Simulation summary

## amorphous In-Ga-Zn oxide (In:Ga:Zn = 2:1:2), In atom (bonded to 4 O; 3.42 Å from the defect) at interstitial H (charge -1; as H on metal; nearest metals Zn at 1.7 Å, Zn at 1.8 Å, In at 3.0 Å, Ga at 3.0 Å and In at 3.2 Å)
DFT-r2SCAN results
remark: such values missed their lab check, which had only other elements; a learned potential made the glass; usually not the lowest form at this charge
¹¹⁵In quadrupolar coupling constant C_Q: -294 MHz
EFG asymmetry parameter η: 0.70

## polar orthorhombic (Pca21) ZrO2 with La on 6.25% of the cation sites and Nb on 6.25% of the cation sites, ε = -2% (biaxial), (001) film, Zr28La2Nb2O64 SQS supercell, uniform P reversal along the tetragonal-mediated path
DFT-r2SCAN results
remark: the same calculation in r2SCAN+rVV10 missed its lab check; real films switch at far lower fields
intrinsic Ec from the steepest slope of the path (forward): 7.5 MV/cm
Ec (intrinsic, max. path slope, backward): 7.5 MV/cm